DFT results

MgCdTeSe in Cc, monoclinic; r2SCAN+rVV10; K/G 3.16; speed of sound (longitudinal) 3.73 km s⁻¹; transverse wave speed cT 1.76 km s⁻¹; mean acoustic wave velocity 1.98 km s⁻¹; θD 189 K; κ_min 0.41 W/(m K)